Computed values

The reaction Ga-O + HBr → Ga-Br + H-O of one molecule with one Ga-O bond in InGaZnO4 (amorphous) (at a representative 1.84 Å Ga–O bond, with the attacked Ga coordinated by 4 O, and the leaving O by 2 Ga and 1 Zn at 115° and 122° to that bond) was studied in PBE0-D3(BJ) on r²SCAN+rVV10 geometries (remark: a learned potential made the glass), where its theoretical band gap E_g at Γ of the pristine host (no molecule present) equals 3.34 eV.